Computed values

At the revPBE level, Mg4Zn3O7 (C2/m) shows a conduction-band effective mass of 0.29 mₑ.
At the r²SCAN+D3(BJ) level, gallium monoselenide (C2/m) shows a conduction-band effective mass of 0.30 mₑ. In the lab, GaSe (phase not stated) shows an electron mass of 0.5 m_e (in the basal plane).
According to LAK, a sheet of Pb3Bi2Sb4Te12 has a conduction-band effective mass of 0.12 mₑ.
According to PBE+D3(BJ), a sheet of PbSn3O4 (Amm2) (1 layer) (remark: doubtful) has a conduction-band effective mass of 1.82 mₑ.
According to PBE+rVV10L, Ge2SSe (Pmc21) (remark: doubtful) has a conduction-band effective mass of 0.33 mₑ.
According to MS2, SrPbHfTiO6 (I-4) (remark: doubtful) has a conduction-band effective mass of 0.85 mₑ.
At the PBE+D3(BJ) level, a sheet of ordered In0.25Ga0.75Se (Cm) (1L nanosheet) shows a conduction-band effective mass of 0.16 mₑ.
At the PW91 level, In2ScAlO6 (Cm) shows a conduction-band effective mass of 0.29 mₑ.
At the PBE level, ordered Ge0.5Si0.5O2 (C222_1) shows a conduction-band effective mass of 0.54 mₑ.
At the LDA (VWN) level, a sheet of BiSbSeTe2 (R3m) (1L nanosheet) shows a conduction-band effective mass of 0.09 mₑ.
According to PBEsol, Cd6S5Se (P1) has a conduction-band effective mass of 0.10 mₑ.
According to vdW-DF-cx, Al4GeO8 (C2/m) has a conduction-band effective mass of 0.41 mₑ.
According to r2SCAN, K2Ag2TiTe4 (P4_2/mcm) has a conduction-band effective mass of 1.01 mₑ.
According to PBEsol, Rb4B4Se9S3 (P1) (remark: doubtful) has a conduction-band effective mass of 1.05 mₑ.
At the PW91 level, B4PN3 (P-43m) shows a conduction-band effective mass of 0.39 mₑ.
At the WC level, MgCd2SeTe2 (P3m1) shows a conduction-band effective mass of 0.09 mₑ.
According to PBE, a sheet of Pt4Se3STe4 has a conduction-band effective mass of 2.28 mₑ.
According to GLLB-SC, ordered W0.5Mo0.5Te2 (Cm) (remark: doubtful) has a conduction-band effective mass of 0.47 mₑ.
According to rev-vdW-DF2, WMoO6 (Pm) (remark: doubtful) has a conduction-band effective mass of 0.73 mₑ.
At the PBEsol level, Hf2GeSiO8 (I-4) shows a conduction-band effective mass of 1.20 mₑ.
At the revPBE level, lithium metaniobate (C2/m) (remark: doubtful) shows a conduction-band effective mass of 4.98 mₑ.
At the LDA (VWN) level, a sheet of SnSSe (P3m1) (4-layer) shows a conduction-band effective mass of 0.35 mₑ.
According to LAK, yttrium zirconate (Fd-3m) has a conduction-band effective mass of 0.78 mₑ.
At the PBE level, HfZrGe4Si2O16 (C2/m) shows a conduction-band effective mass of 0.38 mₑ.